Computed values

Calculations on a Ga atom (bonded to 5 O; 3.36 Å from the defect) at interstitial H (charge -1; as H on metal; nearest metals Zn at 1.6 Å, Zn at 2.0 Å, Zn at 2.6 Å, Ga at 3.1 Å and Ga at 3.2 Å) in amorphous InGaZnO4 with a low mass density of 5.53 g cm⁻³ with LAK on r2SCAN geometries (remark: such values missed their lab check; a learned potential made the glass; usually not the lowest form at this charge) yield a ⁷¹Ga quadrupole coupling constant (C_Q) of 21.0 MHz.